{"compound": "Zr3Cu", "space_group": "Pm-3m", "method": "revPBE", "computed energy band gap [eV]": 0.00}
{"compound": "Al2LaO6Y", "space_group": "R32, rhombohedral", "system": "biaxially strained by -2.4% in the (0001) plane, cell otherwise fixed", "method": "HSE06@PBE", "computed energy band gap [eV]": 6.49}
{"compound": "CGe3Sn4", "space_group": "P-43m, cubic", "system": "+2.4% [111] uniaxial strain", "method": "r2SCAN", "computed energy band gap [eV]": 0.00}
{"compound": "K5AgS3", "space_group": "P-62m", "system": "+1.5% biaxial strain in the (0001) plane, other dimensions held", "method": "PBE", "computed energy band gap [eV]": 1.11}